Within PBE, ordered Zr₀.₂₅Ti₀.₇₅O₂ (Cm) (pressure: 20 GPa) is found to have an atomic volume of 10.5 Å³/atom.

Within PET-OMAD-S (machine-learned potential), ordered Cd₀.₅Zn₀.₅S (R3m) is found to have an atomic volume of 21.9 Å³/atom.

Within GFN1-xTB (tight binding), NbTi₃O₈ (C2/m) (biaxially strained by -1.2% in the (001) plane) is found to have an atomic volume of 9.3 Å³/atom.

CuZn₂O₃ (Cm) was studied in MACE-MPA-0 (machine-learned potential), where its atomic volume equals 12.2 Å³/atom.